## Fe5Al6 (Immm)
r²SCAN results
Fermi velocity (RMS average): 2.54 10⁵ m/s
ω_p (E ∥ a): 2.84 eV
plasma frequency ω_p along b: 1.61 eV
ħω_p,c: 1.95 eV

## Cs8(NO2)(N3)7 (Pc), (11-1) facet
r²SCAN results
surface energy σ: 0.15 J m⁻²

## Y7Sc4ReN12 (P3m1)
r2SCANh results
atomic volume: 13.0 Å^3/atom

## AcTeF (P63/mmc)
r²SCAN results
net spin moment: 0.00 μB per atom

## ScInSe2 (R3m)
r2SCAN+rVV10 results
G-modulus: 26 GPa
modulus of elasticity in tension: 66 GPa

## W2Ge3Si (P4mm)
r²SCAN results
bulk modulus: 200 GPa

## Mg2IrSi (R3m)
r²SCAN results
net spin moment: 0.00 μB per atom

## hexagonal Mn3Sn (P63/mmc), (11-20) surface
r²SCAN results
work function φ: 4.14 eV

## Cu2InAlSe3S (P1), (01-1) facet
r²SCAN results
surface energy σ: 0.45 J m⁻²

## MgNiIrIn (F-43m)
GGA-PBEsol results
density: 10.77 g cm⁻³
DOS at the Fermi level: 0.52 per eV per atom

## MgSO4 (R-3c)
r²SCAN results
clamped-ion permittivity ε_∞ computed with the r2SCAN functional: 2.38

## Ta4SbSe (Pmma)
r²SCAN results
net spin moment: 0.00 μB per atom

## LiCoPt2 (P4/mmm)
r²SCAN results
density: 14.07 g cm⁻³
formation energy ΔE_cp relative to the most competing phases: 104 meV/atom
E_coh per atom: 4.74 eV per atom
DOS at the Fermi level: 0.56 per eV per atom

## Ti16WRu15 (Fm-3m), dilute W impurity
r²SCAN results
dissolution energy of the dopant: 0.06 eV
dopant solution energy at the solubility limit: 0.14 eV
impurity relaxation volume Ω_rel: 2.7 Å³
E_b (solute–vacancy): -0.33 eV

## AlNbTe2 (P-3m1)
GGA-PBEsol results
atomic volume: 22.9 Å^3/atom

## Sr20Ge11 (Amm2), (110) surface
r²SCAN results
surface energy σ: 0.58 J m⁻²